Compound	Space group	Case	Functional	Calculated VBM–CBM gap [eV]
Ti3GeO8	Cmmm, No. 65	on the lattice of Sn3GeO8	GGA-PBEsol	1.18